hydroxylated (0001) surface of α-Al₂O₃ at a bridging OH coverage of 15.3 nm⁻², band of the bend of OH bonded to two Al (the lower in wavenumber of 2 such; 5 modes per cell), 1.4 nm² cell by rev-vdW-DF2 (remark: not checked against measurements) → integrated IR absorption intensity per cell, polarised along the surface normal 4.9 km/mol
tetragonal P4mm KNbO₃(001) ferroelectric capacitor with Ag(001) electrodes under short-circuit boundary conditions, 16 cation planes thick, ending in NbO2 below and KO above, fcc Ag strained to fit the film, abrupt single-domain model, polarized toward the top interface, reached by spontaneous reversal from the opposite polarity by r²SCAN+rVV10 (remark: not checked against measurements) → out-of-plane lattice strain in the center of the film relative to bulk under the same in-plane strain 0.9 %, average out-of-plane polar off-centering of cations relative to anions in the bulk 0.14 angstrom
cubic CoSi in #198, suspended (100)-oriented film, 1.1 nm in thickness,, 20 atomic layers, both faces Co/Si-terminated and cut 0.87 Å above the next Co/Si layer, with 5.2 O atoms/nm² adsorbed in an ordered layer on the top face by PBEsol on rescaled r²SCAN geometries (remark: this method missed its lab check on elements' work functions) → WF (avg. of top and bottom faces) 4.96 eV
amorphous SiO₂ with 4.1 OH/nm², pentakis(dimethylamido)tantalum adsorbed on a full inhibitor layer of bis(dimethylamino)dimethylsilane (bound by SiMe2(NMe2)2 + H* → SiC4H12N* + C2H7N; 2.1 per nm²), less one molecule per cell,, 1.45 nm² cell by transition-state theory on optB88-vdW//r²SCAN+rVV10 (remark: not checked against measurements; one patch of a glass that a learned potential made; the reference layer relaxed to a lower form; the slab has a lower form; with estimated vibrations) → Arrhenius activation energy of molecular desorption at 250 °C 1.09 eV, common logarithm of k_des in s⁻¹ for the molecularly adsorbed species leaving intact at 150 °C 6.6, common logarithm of k_des in s⁻¹ for the molecularly adsorbed species leaving intact at 250 °C 9.1, common logarithm of k_des in s⁻¹ for the molecularly adsorbed species leaving intact at 350 °C 10.8
sinoite (Si₂ON₂), Asᵢ defect by r²SCAN with HSE06 band edges (remark: a lower state may be missing; the host's gap may be too narrow) → (+1/0) level relative to the valence band maximum 3.33 eV, (+1/0) level's depth below the conduction band minimum 3.29 eV, (0/-1) level relative to the valence band maximum 3.98 eV, (0/-1) level's depth below the conduction band minimum 2.63 eV
amorphous Si₃N₄ with surface densities of 4.3 NH₂ and 4.3 NH per nm², reaction ZrCl4 → ZrCl3* + Cl*, 1.16 nm² cell, gas at 10 Pa by transition-state theory on HSE06-D3(BJ)//r²SCAN+rVV10 (remark: r2SCAN+rVV10 missed its lab check on sticking probabilities; its edge-sharing tetrahedra may be unusually reactive; one patch of a glass that a learned potential made; the slab has a lower form; with estimated vibrations) → base-10 logarithm of the unimolecular rate constant from the adsorbed state in s⁻¹ at 250 °C -0.3
an extra Ru atom in amorphous Al2SiO5, charge +1, mean over cells by DFT-r2SCAN (remark: not checked against measurements; a learned potential made the glass) → energy barrier to migrate 10 Å from the most stable site 1.96 eV
TiN(111)/orthorhombic Hf₀.₅Zr₀.₅O₂/TiN(111) stack, Ti atom (bonded to 3 N at 2.05 to 2.08 Å and 1 O at 2.24 Å; in the electrode's outer plane that the polarization points away from) in a stack by DFT-r2SCAN (remark: one small model of the interface; the stack's own moments are left out) → ground-state net Bader charge on the titanium atom 1.25 e
hexagonal Ru in #194, atomic hydrogen adsorbed on the (0001) surface, unreconstructed, with the A step (close-packed, with a square microfacet), on the vicinal (01-19) surface with terraces 10.5 Å wide on average, between A and B steps in turn, one H per 8.1 Å of step, with H at the step, bonded to 2 Ru of the step's edge by DFT-PBEsol (remark: not checked against measurements) → ΔE vs. lowest-energy terrace site 0.04 eV
InGaZnO₄ in the amorphous phase, In atom (neighbours O at 2.07, 2.07, 2.10, 2.12 and 2.48 Å; nearest metal In at 2.98 Å; 2.34 Å from the defect) at interstitial H (charge +1; as a hydroxyl; nearest metals In at 2.3 Å, Ga at 2.4 Å, In at 2.5 Å, Ga at 2.6 Å and Ga at 2.9 Å) by DFT-r2SCAN (remark: not checked against measurements; a learned potential made the glass; without the cell's charged background, about 0.2 eV higher per unit of positive charge; with the core hole its sign may differ) → initial-state contribution to the In 1s binding energy shift from the average over In atoms in the defect-free film 0.27 eV, defect-induced initial-state shift in the In 1s binding energy of the same atom 0.50 eV
W in Im-3m, F migration by the interstitial mechanism, under 1 bar each of HF and H2, as if the solution stayed dilute and no compound formed by r²SCAN + harmonic transition-state theory (remark: not checked against measurements) → common logarithm of the permeability coefficient in atoms per metre per second at 100 °C -63.6, common logarithm of the permeability coefficient in atoms per metre per second at 400 °C -27.5, common logarithm of the permeability coefficient in atoms per metre per second at 800 °C -10.6
interstitial O in amorphous In-Zn oxide (In:Zn = 1:2), at a site where it rests at charge 0 as a peroxide ion, with O bonded to In at 2.18 Å, In at 2.23 Å, In at 2.32 Å, and O bonded to Zn at 2.02 Å, Zn at 2.05 Å, Zn at 2.27 Å, Fermi level at the conduction band minimum, against ½O2 by DFT-HSE06 (remark: a learned potential made the glass; not checked against measurements, and a related check on crystals missed; a single hole may be bound too weakly; one site in one model; includes a lasting rearrangement of the glass; a lower form of another sort isn't counted) → formation energy in charge state -1 0.73 eV
NO adsorbed on Mo(110) precovered with 10.7 O per nm², 1.12 nm² cell by r²SCAN+rVV10//rev-vdW-DF2 (remark: the same calculation in rev-vdW-DF2 missed its lab check on clean surfaces; the layer rearranges into a higher form than its reference, and a lower one may exist; the layer has a lower arrangement that the search missed) → adsorption energy (negative values indicate binding) -3.25 eV, ΔΔE_ads vs. clean surface (positive = weaker binding) 0.71 eV
the gas-phase silylation RhCl(CO)2 + Si2Cl6 → Rh(SiCl3)(CO)2 + SiCl4 by r²SCAN-D4//ωB97X-D3(BJ) (remark: not checked against measurements) → relative enthalpy ΔH of the singlet TS in step 2 of 2 at 298 K (separated reactants as zero) -79.6 kJ mol⁻¹
rocksalt-structured SrO/BaO superlattice with (110) interfaces, 3 and 1 cation planes in turn, stress-free, space group Pmmm by DFT-PBEsol (remark: not checked against measurements) → theoretical band gap 2.41 eV
the gas-phase dissociative electron attachment e⁻ + AlH2(NH2) → AlH(NH2)⁻ + H by ωB97M-V//ωB97X-D3(BJ) (remark: not checked against measurements) → Eth (thermochemical, 0 K) 2.70 eV